| Crystal | Symmetry | Method | Remark | Formation energy [eV per atom] |
|---|---|---|---|---|
| monoclinic CsLiCd3O4 | Cm | TM | doubtful: it includes the strain energy of another functional's geometry | -1.3 |
| monoclinic Sc2CrF8 | C2/m | r2SCAN | - | -3.8 |
| tetragonal LuScAg4O8 | I-4 | optB88-vdW | doubtful: it includes the strain energy of another functional's geometry | -1.5 |
| tetragonal Ca2AgCu3P4 | P-4m2 | MACE-MPA-0 (machine-learned potential) | - | -0.5 |
| monoclinic Ta2TiNb3Pt2 | C2 | vdW-DF-C09 | doubtful: it includes the strain energy of another functional's geometry | -0.5 |
| BaSrPdAg | F-43m | HSE06 | doubtful: it includes the strain energy of another functional's geometry | -0.4 |
| orthorhombic Ti2AgAu3 | Imma | r2SCAN | - | -0.3 |
| monoclinic KGeH3 | P2_1/m | PET-OMAD-S (machine-learned potential) | - | -0.2 |
| Mg3Zn5O8 | Pm | LDA | doubtful: it includes the strain energy of another functional's geometry | -2.1 |
| Cu2ZnI4 | I-42m | PET-MAD-S 1.6 (machine-learned potential) | - | -0.5 |
| orthorhombic CaLaSi2 | Cmcm | optB86b-vdW | doubtful: it includes the strain energy of another functional's geometry | -0.7 |
| monoclinic ordered Sc4CTe0.5Se0.5S | C2/m | r2SCAN | - | -1.2 |